Within r2SCAN, a neutral cobalt vacancy (VCo) in ZrCoGe in P-62m (Co-rich) is found to have a formation energy of 1.47 eV.